Computed values

At the r2SCAN+rVV10 level, initially bare monoclinic HfO2(-111), after adsorbing 10.7 HBr per nm² (1.31 nm² cell) (remark: a rebuilt layer, which a real surface needn't reach; from a provisional projection) shows a mean Br-H ICOHP (added Br bonded to 1 H) of -6.67 eV and a mean Br-H bond order ICOBI (added Br bonded to 1 H) of 0.88.
At the DFT (PBEsol) level, the band of the Si-O stretch of OH bonded to Si (mixed with the motion of the slab's own bonds; bend of OH bonded to Si; the lower in wavenumber of 2 such; 2 modes per cell) at the reacting site after the step O-Hf(C5H5)2Cl* + H2O → O-Hf(C5H5)2(OH)* + HCl (earlier: HfCp2Cl2 binds at O-H and loses Cl as HCl) on low-cristobalite SiO2(101) (single-silanol coverage: 4.9 nm⁻²) (in-plane cell area of 1.6 nm²) (remark: not checked against measurements; another conformer than in r2SCAN+rVV10; the product may have lower forms; rough, from few k-points) shows an infrared intensity (per cell, summed over both in-plane directions) of 90 km/mol.
At the r2SCAN meta-GGA level, vacancy-mediated migration of iridium in titanium nitride (TiN) [Fm-3m, #225] (substituting for Ti, as a complex with a vacant Ti site) shows a Bader charge of Ir (at the transition state) of 0.92 e, a magnetic moment of Ir (at the transition state) of 0 μB, a relaxation volume (at the transition state) of 5.1 Å³, a shortest Ir-N distance (at the transition state) of 2.08 Å and a shortest Ir-Ti distance (at the transition state) of 2.44 Å.